Calculated properties

We ran DFT (LDA) on Al4PAs3 (Cm) (Cm order with 46% unlike pairs) and found that its enthalpy of formation is -0.53 eV/atom.
When SnGe2SeTe2 (Imm2) is calculated with MACE-MPA-0 (machine-learned potential), the enthalpy of formation is -0.20 eV/atom.
We ran DFT (PBEsol) on Hg8Se2Te3S3 (Pm, No. 6) (remark: doubtful: it includes the strain energy of another functional's geometry) and found that its enthalpy of formation is -0.17 eV/atom.
When Sn5Si7 (P3m1, No. 156) is calculated with SevenNet-l3i5 (machine-learned potential), the enthalpy of formation is 0.18 eV/atom.